Formula & Space group & System & Theory & Remark & Result \\
\hline
L12 Pt3Sn & Pm-3m & r2SCAN structure & LAK + Boltzmann transport with a constant mean free path & the same calculation in r2SCAN missed its lab check; the lattice has imaginary phonons at 295 K in one or more functionals; the mean Hall coefficient's sign depends on the scattering that is assumed & ordinary Hall effect (OHE) coefficient at 295 K (weak field, negative for electrons) 3.10 ×10⁻¹⁰ m³/C \\
Lu$_{2}$AlSi$_{2}$ & #71 & structure optimized with r2SCAN, axes chosen so that c > b > a & LAK + Boltzmann transport with a constant relaxation time & the same calculation in r2SCAN missed its lab check on Hall coefficients for a constant mean free path; so anisotropic that a polycrystal's value can lie far from the mean & low-field ordinary Hall constant at 295 K for a field applied along the a direction (positive if hole-like) 3.36 ×10⁻¹⁰ m³/C; low-field ordinary Hall constant at 295 K for a field applied along the b direction (positive if hole-like) 6.71 ×10⁻¹⁰ m³/C; ordinary Hall resistivity per unit field ρ$_{H}$/B at 295 K for weak B along c (negative for electron-like conduction) 2.00 ×10⁻¹⁰ m³/C; ordinary Hall effect (OHE) coefficient averaged over orientations at 295 K (weak field, negative for electrons) 4.02 ×10⁻¹⁰ m³/C \\
orthorhombic RhSi & - & r2SCAN-optimized geometry with lattice parameters b < a < c & LAK + Boltzmann transport with a constant relaxation time & the same calculation in r2SCAN missed its lab check on Hall coefficients for a constant mean free path; the mean Hall coefficient's sign depends on the scattering that is assumed; so anisotropic that a polycrystal's value can lie far from the mean & low-field ordinary Hall constant at 295 K for a field applied along the a direction (positive if hole-like) 2.43 ×10⁻¹⁰ m³/C; low-field ordinary Hall constant at 295 K for a field applied along the b direction (positive if hole-like) 0.759 ×10⁻¹⁰ m³/C; ordinary Hall resistivity per unit field ρ$_{H}$/B at 295 K for weak B along c (negative for electron-like conduction) 4.08 ×10⁻¹⁰ m³/C; ordinary Hall effect (OHE) coefficient averaged over orientations at 295 K (weak field, negative for electrons) 2.42 ×10⁻¹⁰ m³/C \\
LaRu$_{2}$Si$_{2}$ & #139 & structure optimized with r2SCAN & PBEsol + Boltzmann transport with a constant relaxation time & the same calculation in r2SCAN missed its lab check on Hall coefficients for a constant mean free path; so anisotropic that a polycrystal's value can lie far from the mean & low-field ordinary Hall constant at 295 K for a field applied along the a direction (positive if hole-like) 3.39 ×10⁻¹⁰ m³/C; ordinary Hall resistivity per unit field ρ$_{H}$/B at 295 K for weak B along c (negative for electron-like conduction) 6.00 ×10⁻¹⁰ m³/C; ordinary Hall effect (OHE) coefficient averaged over orientations at 295 K (weak field, negative for electrons) 4.26 ×10⁻¹⁰ m³/C \\
YCo$_{2}$B$_{2}$ & #139 & structure optimized with r2SCAN & r²SCAN+SOC + Boltzmann transport with a constant relaxation time & the same calculation in r2SCAN missed its lab check on Hall coefficients for a constant mean free path & low-field ordinary Hall constant at 295 K for a field applied along the a direction (positive if hole-like) 2.03 ×10⁻¹⁰ m³/C; ordinary Hall resistivity per unit field ρ$_{H}$/B at 295 K for weak B along c (negative for electron-like conduction) 2.42 ×10⁻¹⁰ m³/C; ordinary Hall effect (OHE) coefficient averaged over orientations at 295 K (weak field, negative for electrons) 2.16 ×10⁻¹⁰ m³/C \\
VRh & P4/mmm & r2SCAN structure & r²SCAN+SOC + Boltzmann transport with a constant relaxation time & the same calculation in r2SCAN missed its lab check on Hall coefficients for a constant mean free path; the lattice has imaginary phonons at 295 K in one or more functionals & low-field ordinary Hall constant at 295 K for a field applied along the a direction (positive if hole-like) 1.46 ×10⁻¹⁰ m³/C; ordinary Hall resistivity per unit field ρ$_{H}$/B at 295 K for weak B along c (negative for electron-like conduction) 1.22 ×10⁻¹⁰ m³/C; ordinary Hall effect (OHE) coefficient averaged over orientations at 295 K (weak field, negative for electrons) 1.38 ×10⁻¹⁰ m³/C \\
BiReO4 & Cmcm & r2SCAN structure, axes a < c < b & PBEsol + Boltzmann transport with a constant mean free path & the same calculation in r2SCAN missed its lab check; the mean Hall coefficient's sign depends on the scattering that is assumed; so anisotropic that a polycrystal's value can lie far from the mean; numerically unsure, as it hardly conducts in one direction & low-field ordinary Hall constant at 295 K for a field applied along the a direction (positive if hole-like) -5.43 ×10⁻¹⁰ m³/C; low-field ordinary Hall constant at 295 K for a field applied along the b direction (positive if hole-like) -0.202 ×10⁻¹⁰ m³/C; ordinary Hall resistivity per unit field ρ$_{H}$/B at 295 K for weak B along c (negative for electron-like conduction) -3.42 ×10⁻¹⁰ m³/C; ordinary Hall effect (OHE) coefficient averaged over orientations at 295 K (weak field, negative for electrons) -3.02 ×10⁻¹⁰ m³/C \\
NaCl-type ScP & - & structure optimized with r2SCAN & r²SCAN + Boltzmann transport with a constant mean free path & this method missed its lab check; the mean Hall coefficient's sign depends on the scattering that is assumed; the bands' parts of the mean Hall coefficient nearly cancel, so unequal scattering could change even its sign & ordinary Hall effect (OHE) coefficient at 295 K (weak field, negative for electrons) -5.60 ×10⁻¹⁰ m³/C \\
SrZnSi & #194 & structure optimized with r2SCAN & r²SCAN+SOC + Boltzmann transport with a constant relaxation time & the same calculation in r2SCAN missed its lab check on Hall coefficients for a constant mean free path; the mean Hall coefficient's sign depends on the scattering that is assumed; may not be converged; so anisotropic that a polycrystal's value can lie far from the mean & low-field ordinary Hall constant at 295 K for a field applied along the a direction (positive if hole-like) 29.6 ×10⁻¹⁰ m³/C; ordinary Hall resistivity per unit field ρ$_{H}$/B at 295 K for weak B along c (negative for electron-like conduction) 87.1 ×10⁻¹⁰ m³/C; ordinary Hall effect (OHE) coefficient averaged over orientations at 295 K (weak field, negative for electrons) 48.7 ×10⁻¹⁰ m³/C \\
L12 TiPd$_{3}$ & - & structure optimized with r2SCAN & HSE06 + Boltzmann transport with a constant mean free path & the same calculation in r2SCAN missed its lab check; the mean Hall coefficient's sign depends on the scattering that is assumed & ordinary Hall effect (OHE) coefficient at 295 K (weak field, negative for electrons) -12.1 ×10⁻¹⁰ m³/C \\
V$_{2}$H & #141 & structure optimized with r2SCAN & PBEsol + Boltzmann transport with a constant mean free path & the same calculation in r2SCAN missed its lab check & low-field ordinary Hall constant at 295 K for a field applied along the a direction (positive if hole-like) 1.70 ×10⁻¹⁰ m³/C; ordinary Hall resistivity per unit field ρ$_{H}$/B at 295 K for weak B along c (negative for electron-like conduction) 1.35 ×10⁻¹⁰ m³/C; ordinary Hall effect (OHE) coefficient averaged over orientations at 295 K (weak field, negative for electrons) 1.59 ×10⁻¹⁰ m³/C \\
α-Ta$_{3}$Ge & - & structure optimized with r2SCAN & r²SCAN+SOC + Boltzmann transport with a constant relaxation time & the same calculation in r2SCAN missed its lab check on Hall coefficients for a constant mean free path & low-field ordinary Hall constant at 295 K for a field applied along the a direction (positive if hole-like) 8.76 ×10⁻¹⁰ m³/C; ordinary Hall resistivity per unit field ρ$_{H}$/B at 295 K for weak B along c (negative for electron-like conduction) 1.53 ×10⁻¹⁰ m³/C; ordinary Hall effect (OHE) coefficient averaged over orientations at 295 K (weak field, negative for electrons) 6.35 ×10⁻¹⁰ m³/C \\
Pt$_{5}$InAs & #123 & structure optimized with r2SCAN & LAK + Boltzmann transport with a constant relaxation time & the same calculation in r2SCAN missed its lab check on Hall coefficients for a constant mean free path; a component's sign depends on the scattering that is assumed & low-field ordinary Hall constant at 295 K for a field applied along the a direction (positive if hole-like) 12.8 ×10⁻¹⁰ m³/C; ordinary Hall resistivity per unit field ρ$_{H}$/B at 295 K for weak B along c (negative for electron-like conduction) 6.16 ×10⁻¹⁰ m³/C; ordinary Hall effect (OHE) coefficient averaged over orientations at 295 K (weak field, negative for electrons) 10.6 ×10⁻¹⁰ m³/C \\
hexagonal TaSi$_{2}$ & - & structure optimized with r2SCAN & PBEsol + Boltzmann transport with a constant mean free path & the same calculation in r2SCAN missed its lab check; the mean Hall coefficient's sign depends on the scattering that is assumed & low-field ordinary Hall constant at 295 K for a field applied along the a direction (positive if hole-like) 1.23 ×10⁻¹⁰ m³/C; ordinary Hall resistivity per unit field ρ$_{H}$/B at 295 K for weak B along c (negative for electron-like conduction) 4.72 ×10⁻¹⁰ m³/C; ordinary Hall effect (OHE) coefficient averaged over orientations at 295 K (weak field, negative for electrons) 2.40 ×10⁻¹⁰ m³/C \\
TaIr & #51 & crystal structure from r²SCAN, cell edges b, c, a in order of increasing length & PBEsol + Boltzmann transport with a constant mean free path & the same calculation in r2SCAN missed its lab check; a component's sign depends on the scattering that is assumed & low-field ordinary Hall constant at 295 K for a field applied along the a direction (positive if hole-like) -0.290 ×10⁻¹⁰ m³/C; low-field ordinary Hall constant at 295 K for a field applied along the b direction (positive if hole-like) 0.973 ×10⁻¹⁰ m³/C; ordinary Hall resistivity per unit field ρ$_{H}$/B at 295 K for weak B along c (negative for electron-like conduction) 0.886 ×10⁻¹⁰ m³/C; ordinary Hall effect (OHE) coefficient averaged over orientations at 295 K (weak field, negative for electrons) 0.523 ×10⁻¹⁰ m³/C \\
Ni2Si & Pnma & axes b < a < c & r²SCAN + Boltzmann transport with electron-phonon scattering & this method missed its lab check on Hall coefficients for a constant mean free path & low-field ordinary Hall constant at 295 K for a field applied along the a direction (positive if hole-like) 0.313 ×10⁻¹⁰ m³/C; low-field ordinary Hall constant at 295 K for a field applied along the b direction (positive if hole-like) -2.03 ×10⁻¹⁰ m³/C; ordinary Hall resistivity per unit field ρ$_{H}$/B at 295 K for weak B along c (negative for electron-like conduction) 2.95 ×10⁻¹⁰ m³/C; ordinary Hall effect (OHE) coefficient averaged over orientations at 295 K (weak field, negative for electrons) 0.409 ×10⁻¹⁰ m³/C; phonon-limited μ$_{H}$ at 295 K (from directional averages) 2.3 cm²/Vs \\